Simulation summary

baddeleyite (zirconia), F_{O}–F_{i} complex, charge +1, spin 1/2, on the O site with 3 Zr at a mean 2.09 Å, about C1 symmetry, nucleus: Zr with 7 O at 2.06 to 2.27 Å, 2.16 Å from the atom with the most spin | r2SCAN on HSE06 geometries (remark: the isotropic part is numerically unsure by about 3 MHz; the isotropic part lacks core polarization; in a test radical the isotropic part was over 25% off the all-electron value) | isotropic ⁹¹Zr hyperfine coupling a: 9.80 MHz